Relaxed structures from a DFT study of a free-standing 1.17 nm diameter [100] nanowire of OsAl (Pm-3m); 24 atoms per repeat

They can include metastable forms, forms that only their symmetry keeps from distorting, and reference structures, such as a clean host or a free molecule. Many lattices were held, and may come from another functional.

A wire (12 Al and 12 Os atoms), relaxed in PBEsol:
24
Lattice="2.9976 0 0 0 23 0 0 -11.5 19.9186" pbc="T F F"
Os 1.499 4.532 5.32
Os 1.499 6.968 5.32
Al 0 2.818 6.606
Al 0 8.682 6.606
Al 0 5.75 6.958
Os 1.499 1.436 8.117
Os 1.499 10.064 8.117
Os 1.499 4.237 8.288
Os 1.499 7.263 8.288
Al 0 0.066 9.645
Al 0 11.434 9.645
Al 0 5.75 9.748
Al 0 2.761 9.761
Al 0 8.739 9.761
Os 1.499 4.259 11.2
Os 1.499 7.241 11.2
Os 1.499 1.322 11.259
Os 1.499 10.178 11.259
Al 0 5.75 12.654
Al 0 2.688 12.781
Al 0 8.812 12.781
Os 1.499 4.256 14.112
Os 1.499 7.244 14.112
Al 0 5.75 15.482

A wire (12 Al and 12 Os atoms), relaxed in r2SCAN:
24
Lattice="2.9976 0 0 0 23 0 0 -11.5 19.9186" pbc="T F F"
Os 1.499 4.537 5.297
Os 1.499 6.963 5.297
Al 0 2.836 6.624
Al 0 8.664 6.624
Al 0 5.75 6.953
Os 1.499 1.42 8.114
Os 1.499 10.08 8.114
Os 1.499 4.237 8.287
Os 1.499 7.263 8.287
Al 0 0.073 9.651
Al 0 5.75 9.747
Al 0 11.427 9.651
Al 0 2.754 9.764
Al 0 8.746 9.764
Os 1.499 4.261 11.199
Os 1.499 7.239 11.199
Os 1.499 1.309 11.268
Os 1.499 10.191 11.268
Al 0 5.75 12.663
Al 0 2.713 12.756
Al 0 8.787 12.756
Os 1.499 4.248 14.13
Os 1.499 7.252 14.13
Al 0 5.75 15.478

A wire (12 Al and 12 Os atoms, net moment 1.8 μB), relaxed in r2SCAN:
24
Lattice="2.9976 0 0 0 23 0 0 -11.5 19.9186" pbc="T F F"
Os 1.499 4.543 5.285
Os 1.499 6.957 5.285
Al 0 2.855 6.658
Al 0 8.645 6.659
Al 0 5.75 6.958
Os 1.499 1.398 8.126
Os 1.499 10.102 8.126
Os 1.499 4.24 8.299
Os 1.499 7.26 8.299
Al 0 0.033 9.634
Al 0 11.467 9.634
Al 0 2.751 9.768
Al 0 5.75 9.757
Al 0 8.749 9.768
Os 1.499 1.274 11.239
Os 1.499 4.264 11.215
Os 1.499 7.236 11.214
Os 1.499 10.226 11.239
Al 0 2.7 12.729
Al 0 5.75 12.68
Al 0 8.8 12.729
Os 1.499 4.227 14.129
Os 1.499 7.273 14.129
Al 0 5.75 15.465
